r2SCAN gives an O atom (bonded to 3 In and 1 Ga; to 2 In and 2 Ga without the defect; 3.56 Å from the defect) at interstitial H (charge -1; as a hydroxyl; nearest metals In at 2.5 Å, In at 2.7 Å, Ga at 2.9 Å, In at 3.0 Å and Ga at 3.0 Å) in low-density a-InGaZnO₄ model with ρ = 5.53 g·cm⁻³ (remark: not checked against measurements; a learned potential made the glass; it may ionize in a larger cell; metals trap two of the electrons, and in HSE06 such forms are almost never as stable as charge +1; without the cell's charged background, about 0.2 eV higher per unit of positive charge; with the core hole its sign may differ) an initial-state O 1s binding-energy shift (relative to its element's mean in the defect-free film) of 0.05 eV and an initial-state O 1s binding-energy shift (relative to the same atom without the defect) of -0.43 eV.